First-principles data

tetragonal YIn(AsO4)2 [I-4m2] was studied in DFT (r2SCAN), where its root-mean-square displacement of yttrium along the c axis at 298 K equals 0.059 angstrom, its root mean square atomic displacement (Y, ⊥ c, 298 K) equals 0.068 angstrom, its root-mean-square displacement of indium along the c axis at 298 K equals 0.065 angstrom, its root mean square atomic displacement (In, ⊥ c, 298 K) equals 0.075 angstrom, its root-mean-square displacement of arsenic along the c axis at 298 K equals 0.055 angstrom and its root mean square atomic displacement (As, ⊥ c, 298 K) equals 0.070 angstrom.